First-principles data

compound; space group; method; E_f [eV atom⁻¹]
ZnCr2Se4; Fd-3m; r²SCAN; -0.9
Ca4Mn3O3(BO3)3(CO3); P63; r2SCAN+U; -2.7
KNdTe4; P4/nbm, tetragonal; r2SCAN+rVV10; -1.1
Ba3Mn2S6; I4/mmm, tetragonal; r2SCAN+rVV10; -1.8